ferroelectric orthorhombic (Pca2_1) Hf₀.₅Zr₀.₅O₂(111) sandwiched between short-circuited Pt(111) electrodes, 6 cation planes thick, ordered alloy, fcc Pt strained to fit the film, abrupt single-domain model, polarization counted from cubic fluorite, with 1/2 H added for each outermost cation at its top interface, polarized toward the top interface; TASK on r²SCAN+rVV10 geometries (remark: not checked against measurements; an electrode reconstructed); out-of-plane electric field in the film (negative if it opposes the polarization): -2.0 MV/cm
a-InGaZnO₄ (cooling rate 270 K/ps), O atom (neighbours Ga at 1.86 Å (which has 4 O), Ga at 1.90 Å (4 O), Zn at 2.10 Å (4 O)), non-defective cell, melt-quench realization 8, spectrum broadened by 1 eV, photon energies calibrated using the experimental ZnO peak; r²SCAN with half a core hole (remark: not checked against measurements; a learned potential made the glass); peak cross-section of the O K-edge absorption (1st of 2 peaks): 0.98 Mb; peak cross-section of the O K-edge absorption (2nd of 2 peaks): 1.39 Mb